1. BiSb3Se3Te3 (space group Cm), sheet, 1 layer: PBEsol+D3(BJ) (remark: doubtful) ionization energy 5.57 eV
2. Zn4S2SeTe (space group Cm), (010)-oriented surface, 6.1 Å thin film: DFT (PBE) ionization energy 5.70 eV
3. Pb3SSeTe (space group P3m1), (11-20)-oriented surface, 8.9 Å thin film: r2SCAN meta-GGA ionization energy 4.97 eV
4. 1T-HfSe2 (space group P-3m1), sheet, 2 layers: WC ionization energy 5.52 eV
5. ordered InP0.5Sb0.5 (space group R3m), (11-20)-oriented surface, 4.4 Å thin film: PW91 ionization energy 5.00 eV
6. AuAlTe2 (space group P3m1), (11-20)-oriented surface, 4.4 Å thin film: DFT-LDA ionization energy 5.44 eV
7. Li3Bi, slab cut parallel to the (0001) plane, t ≈ 8 Å, outermost Li atoms replaced with Na: r2SCAN meta-GGA ionization energy 1.89 eV
8. ilmenite CdSnO3, (11-20)-oriented surface, 11.0 Å thin film: DFT (PBEsol) ionization energy 6.89 eV
9. wurtzite AlP, (11-20)-oriented surface, 11.7 Å thin film: DFT (PBE) ionization energy 5.77 eV
10. anatase TiO2 (space group I41/amd), (110)-oriented surface, 6.7 Å thin film: HSE06 hybrid DFT ionization energy 7.49 eV; vs observed: TiO2 (anatase, I41/amd): ionisation energy = 7.3 eV (valence band maximum relative to vacuum)
11. CaF2 (space group Pnma), (001) surface, 10.4 Å film: DFT (PBE) ionization energy 7.69 eV; vs observed: CaF2 (Fm-3m): ionisation energy = 11.96 eV (printed as work function, Fermi energy plus half the gap)
12. SnGe4Se2Te3 (space group Cm), (010) surface, 6.2 Å film: DFT-LDA ionization energy 4.92 eV